DFT results

When ZrO2 (baddeleyite, P21/c) is measured, the density is 5.89 g/cm³. When ZrO2 (monoclinic, P21/c) is measured, the cohesive energy is 7.562 eV per atom (0 K). At the r2SCAN level, ZrO₂ (zirconia) (P-6, hexagonal) (no spin) shows a mass density of 6.77 g/cm3 and an E_coh of 7.41 eV per atom. According to r2SCAN+rVV10, Si₃P₄ (Pnma, orthorhombic) has a mass density of 2.40 g/cm3 and an E_coh of 4.25 eV per atom.